1. HfNH (F-43m, cubic): r2SCANh net spin moment 0.00 μB per atom
2. BeB4ON4 (R3m, rhombohedral): r2SCAN net spin moment 0.00 μB per atom